First-principles data

| formula | symmetry | system | functional | remark | result |
|---|---|---|---|---|---|
| Cu₄PdSn | F4̄3m | - | PET-OMAD-S (machine-learned potential) | - | min. optical phonon freq. at Γ (imag. as negative) 38.17 cm⁻¹ |
| PdPtTi₄ | P4/mmm | - | mBEEF | - | formation energy -0.66 eV atom⁻¹ |
| AsGaInP | P222₁ | - | DFT-PBEsol | - | calculated bandgap 0.33 eV |
| Al₆InP₄Sb₃ | Cm | - | DFT-PBEsol | - | bulk modulus 67 GPa |
| CoNiPt₂ | P2/m | +2.4% biaxial strain in the (001) plane | HSE12 | - | DOS near E_F (about ±0.2 eV) 0.330 states/eV per atom; near-E_F spin polarization -18.31 %; maximum spin magnetic moment on a single atom 2.335 μB; strain energy E_s 19.96 meV atom⁻¹; avg. in-plane stress (+ = tension) 8.878 GPa |
| Be₃SeTe₄Zn₂ | R3m | - | DFT-r2SCAN | - | total (electronic + ionic) dielectric constant 9.0 |
| Li3Ag3Sb2O8 | R3 | - | DFT-r2SCAN | - | formation energy -1.21 eV atom⁻¹ |
| MgRu₂Sc₃ | P4/mmm | - | HISS+SOC | - | cell volume per atom 18.9 Å3/atom |
| CoIrNbRu | Pmmm | at 4.5 GPa | DFT-r2SCAN | - | cell length a 3.746 Å; unit-cell edge length b 3.773 Å; length of lattice vector c 3.835 Å; theoretical density 13.64 g/cc; average nearest-neighbor distance 2.658 Å; minimum first-shell coordination distance d_min of Ru 2.658 Å |
| NbO₇Sr₂Ta | Cm | -1.5% biaxial strain in the (001) plane | DFT-r2SCAN | - | cell volume per atom 17.7 Å3/atom |
| Cu₂In₂SSeTe₂ | C2 | - | DFT-r2SCAN | - | formation energy -0.46 eV atom⁻¹ |
| Ag₂MgS₄Si | I4̄2m | at 4 GPa | DFT-r2SCAN | - | total (electronic + ionic) dielectric constant 7.4 |
| GeSc₂Se₆Si | R3 | - | rev-vdW-DF2 | doubtful: it includes the strain energy of another functional's geometry | formation energy -1.01 eV atom⁻¹ |
| MoO₆W | P1̄ | - | DFT-r2SCAN | - | formation energy -2.19 eV atom⁻¹ |
| Cr₂V₃W₇ | Immm | - | PET-OMAD-S (machine-learned potential) | - | cell volume per atom 14.2 Å3/atom |
| GeI₂Sr₄Te | P2/m | - | PBE0 | - | calculated bandgap 1.34 eV |